First-principles data

1. zinc-blende MgSe (F-43m), ion: Mg, by: vacancy, directions: 1: a learned potential (on structures that it relaxed and DFT didn't) vacancy-mediated Mg migration barrier (MLIP) 0.78 eV